Computed values

Tl3U3ZrS8 [R-3m]; r²SCAN+rVV10; net spin moment: 0.6 μ_B/atom
Sr8AsN4 [No. 12]; r²SCAN+rVV10; mean Bader atomic volume of strontium: 25.7 Å³; mean Bader atomic volume of arsenic: 69.8 Å³; mean Bader atomic volume of nitrogen: 23.8 Å³
Zr5Fe4Ag [No. 123]; DFT (r2SCAN); compression modulus: 120 GPa
CsLiRuF6 [No. 149]; DFT (r2SCAN); net spin moment: 0.2 μ_B/atom
YScS2 [No. 160]; DFT (r2SCAN); hyperbolic spectral bandwidth Δ(ħω): 0.00 eV; mean imaginary dielectric constant ε₂ due to interband transitions at wavelengths of 800 to 2500 nm: 38
AgZnVO4 [No. 82]; DFT (r2SCAN); splitting of the top two valence bands: 0.18 eV
BaNiSb2 [No. 42]; r²SCAN+rVV10; N(EF) including spin-orbit coupling: 0.58 per eV per atom
NbMoFe4 [F-43m]; DFT (r2SCAN); ε1 at 633 nm: 3.9; imaginary part of the relative permittivity at 633 nm: 33